First-principles data

With HSE06-D3//r2SCAN+rVV10, we obtain for O2 on fluorinated monoclinic HfO2(-111) with 18.3 F/nm² (not dissociated, surface concentration 0.76E14 cm-2) (remark: not checked against measurements; the surface is metastable, as it has a lower form) an adsorption energy, negative when adsorption is favourable of -0.11 eV.

With RPBE, we obtain for W on the Si site at the (011) twin boundary in C54 TiSi2 (Γ = 1/1.13 atoms/nm², orthorhombic axes labelled so that a < b < c) (remark: not checked against measurements) a change in ideal work of separation per segregant atom, Rice-Wang thermodynamic model, segregant at its most favourable site on either fracture surface (negative if embrittling) of -0.59 eV.

With PBE0-D3(BJ)//ωB97X-D3(BJ), we obtain for the reaction Rh(PF3)4(g) + e⁻ → Rh(PF3)3(g) + PF3⁻(g) (remark: not checked against measurements) a thermodynamic threshold energy at 0 K of 1.58 eV.

Calculations on the reaction O-H* + MoCl5 → O-MoCl4* + HCl at a full inhibitor layer of phenylphosphonic acid (bound by PhPO3H2 + OH* → PC6H6O3* + H2O; 3.4 per nm²), less one molecule per cell, on a-SiO2 with an OH site density of 4.1 sites/nm² (cell footprint 1.45 nm²) with HSE06-D3(BJ)//r2SCAN+rVV10 (remark: not checked against measurements; from a constrained structure, not a true saddle; one patch of a glass that a learned potential made; the slab has a lower form) yield a TS energy relative to separated reactants of 0.43 eV, an activation barrier relative to the adsorbed state of 2.35 eV and a change in transition-state energy on inhibition, inhibited minus uninhibited, most favourable site on each surface of 0.94 eV.

With r2SCAN + spin-orbit coupling + Boltzmann transport with a constant mean free path, we obtain for C15 Rh2Y (r2SCAN-optimized geometry) (remark: not checked against measurements) a [ρ(B) − ρ(0)]/ρ(0) (orbital, B ⊥ J, mean of three axes, Bλ = 100 T nm) of 2.1 %, a [ρ(B) − ρ(0)]/ρ(0) (orbital, B ⊥ J, mean of three axes, Bλ = 1000 T nm) of 60 %, an orbital Δρ∥/ρ0 averaged over three axes at Bℓ = 100 T·nm of 0.66 % and an orbital Δρ∥/ρ0 averaged over three axes at Bℓ = 1000 T·nm of 13 %.

With r2SCAN+rVV10, we obtain for a pseudomorphic Fe overlayer on Pd(100) (3 ML) (remark: the slab's magnetism may be an artefact) a work function Φ of 3.96 eV, a shortest interfacial bond length to substrate Pd of 2.58 Å, a Bader atomic charge averaged over the first layer of 0.35 e, an abs(μ_spin) per atom (Hirshfeld, top layer) of 3.20 μB and a surface d-band center vs. EF, top layer of -1.54 eV.

Calculations on Zn on Mo's site in 2H-MoSe2 (P63/mmc) with DD-RSH-CAM yield a trap level Et − Ev (-2/-1) of 1.07 eV and a trap depth Ec − Et (-2/-1) of 0.31 eV.

Calculations on the reaction [C2H3O2]* + Ru(C6H6)(chd) → [C2H3O2]Ru(C6H6)* + chd (Ru(C6H6)(chd) = (benzene)(1,3-cyclohexadiene)ruthenium) at a full inhibitor layer of acetic acid (bound by AcOH + NH2* → C2H3O2* + NH3; 4.3 per nm²), less one molecule per cell, on a-Si3N4 with an areal density of 4.3 per nm² for NH2 and 4.3 per nm² for NH (at a gas pressure of 10 Pa, in a 1.16 nm² simulation cell) with transition-state theory on rev-vdW-DF2//r2SCAN+rVV10 (remark: not checked against measurements; from a constrained structure, not a true saddle; its edge-sharing tetrahedra may be unusually reactive; one patch of a glass that a learned potential made; the slab has a lower form; the true top may be higher; with estimated vibrations) yield a log k (base 10, k in s⁻¹) for the surface reaction from the adsorbed state at 250 °C of -14.0.

With HSE06, we obtain for substitutional N on the O site in amorphous Ga-Zn-O (Ga:Zn = 1:1) (O site, first coordination shell in the undefected structure: 2 Ga (1.83, 1.84 Å) + 1 Zn (1.98 Å)) (remark: a learned potential made the glass; not checked against measurements, and a related check on crystals missed; a single hole may be bound too weakly; one site in one model) a trap depth Ec − Et (0/+1) of 2.59 eV, a trap depth Ec − Et (-1/0) of 1.39 eV, a trap level Et − Ev (0/+1) of 0.49 eV and a trap level Et − Ev (-1/0) of 1.69 eV.

With scalar-relativistic r2SCAN, we obtain for the Mo–Cd pair (neutral atoms, isolated) (energetically most favorable electronic state identified) an E(next) − E(lowest) for the electron configurations found at R = 1.1 Å of 0.83 eV, an E(next) − E(lowest) for the electron configurations found at R = 1.2 Å of 0.54 eV, an E(next) − E(lowest) for the electron configurations found at R = 1.3 Å of 0.03 eV, an E(next) − E(lowest) for the electron configurations found at R = 1.4 Å of 0.31 eV, an E(next) − E(lowest) for the electron configurations found at R = 1.5 Å of 0.13 eV and an E(next) − E(lowest) for the electron configurations found at R = 1.6 Å of 0.55 eV.

Calculations on the band of the Si-H stretch of SiH bonded to three Si (one mode per cell) at the reacting site after the step Si2H6(g) → Si2H5* + H* (at two bonded surface atoms (bare Si and bare Si)) on H/Si(110) (H-capped everywhere but the reacting site) (cell covering 1.3 square nanometres) with PBEsol (remark: the product may have lower forms) yield an average interatomic distance in the bonds that stretch of 1.510 Å.

Calculations on the reaction Ru(cymene)(chd)* + O* → Ru(cyclo[C(CH(CH2)(CH3))CHCHC(CH3)CHCH])(chd)* + OH* on Ru(10-15) (chd: 1,3-cyclohexadiene, cymene: p-cymene) with optB88-vdW//rev-vdW-DF2 (remark: the same calculation in rev-vdW-DF2 missed its lab check; close to its periodic image, so may depend on the cell's size; the barrier may be far too high, as the path may not begin at the reactant's lowest pose) yield an energy barrier measured from the isolated adsorbed reactants of 2.09 eV.

With HISS, we obtain for fluorine interstitial (F_i) in a-InGaZnO4 quenched at a rate of 3 K/ps (fluoride bridging three In atoms when the charge is -1, In–F bonds 2.15 Å, 2.24 Å and 2.29 Å long, EF at the conduction band bottom, F chemical potential taken from ½F2) (remark: a learned potential made the glass; not checked against measurements; one site in one model) an energy of formation for charge state -1 of -3.71 eV.

Calculations on the reaction [C5H7O2]* + Zr(NMe2)4 → NMe2* + [C5H7O2]Zr(NMe2)3* (Zr(NMe2)4 = tetrakis(dimethylamido)zirconium) at a full inhibitor layer of acetylacetone (enol) (bound by Hacac → C5H7O2* + ½ H2; 2.7 per nm²) on pristine W(110) (cell footprint 1.48 nm²) with optB88-vdW//r2SCAN+rVV10 (remark: not checked against measurements) yield a final-state energy with products adsorbed, relative to reactants at infinite separation of 0.45 eV.

With r2SCAN+rVV10, we obtain for Sc-doped wurtzite Zn0.67Mg0.33O with Sc on 4.17% of cation sites and charge-compensating vacancies on 2.08% of cation sites (fully relaxed, single Zn29Mg16Sc2O48 SQS) (remark: this method missed its lab check) an optical dielectric constant normal to the c-axis of 3.61 and an εzz^∞ (z ∥ c) of 3.68.

Calculations on the initial uptake of pentakis(dimethylamido)tantalum with no inhibitor on clean TiN(100) vs. a-SiO2 with 4.1 OH/nm² (precursor pressure of 10 Pa) with transition-state theory on r2SCAN+rVV10 (no better than guessing on published processes) (remark: this method missed its lab check on sticking probabilities; first steps on ideal surfaces, not a film's selectivity; one patch of a glass that a learned potential made; the limits are for a further step that takes 1 s or no time; the slab has a lower form; this approach missed its lab check on selectivity) yield a lower bound of log10 of the TiN(100)-to-SiO2 uptake-rate ratio at 150 °C of -2.1, a lower bound of log10 of the TiN(100)-to-SiO2 uptake-rate ratio at 250 °C of -5.8, a lower bound of log10 of the TiN(100)-to-SiO2 uptake-rate ratio at 350 °C of -8.4, an upper limit of log10 of the uptake rate on TiN(100) over that on SiO2 at 150 °C of 0.0, an upper limit of log10 of the uptake rate on TiN(100) over that on SiO2 at 250 °C of -0.3 and an upper limit of log10 of the uptake rate on TiN(100) over that on SiO2 at 350 °C of -1.5.